DFT results

At the vdW-DF-C09 level, the (110) facet of orthorhombic NiCuZn2 (Pmmm, No. 47) (8.4 Å thick layer) (remark: doubtful) shows a mean density of states in a window of roughly ±0.2 eV centred on E_F of 0.407 states/eV per atom.

According to r²SCAN+rVV10, the (110) facet of cubic Pt (Fm-3m, No. 225) (9.7 Å thick layer) has a mean density of states in a window of roughly ±0.2 eV centred on E_F of 1.617 states/eV per atom.